First-principles data

clean GaN(10-10), N atom (bonded to 2 C and Sn, and to Ga of the surface; one of 2 alike) of intact adsorbed Sn(NMe2)4, surface coverage 1.01 nm⁻² / r²SCAN ΔSCF on r²SCAN+rVV10 geometries (remark: not checked against measurements) / core-level N 1s binding-energy shift (relative to N bonded to 2 C and Sn in gaseous Sn(NMe2)4): 0.17 eV / initial-state part of the N 1s shift (relative to N bonded to 2 C and Sn in gaseous Sn(NMe2)4): 1.56 eV / final-state (screening) part of the N 1s shift (relative to N bonded to 2 C and Sn in gaseous Sn(NMe2)4): -1.39 eV